First-principles data

Crystal; Symmetry; Theory; Heat of formation [eV/atom]
HfLaMgO6Y; P21, #4; r2SCAN meta-GGA; -3.63
I4Lu2MnO2; P-4m2, #115; r2SCAN+rVV10; -2.20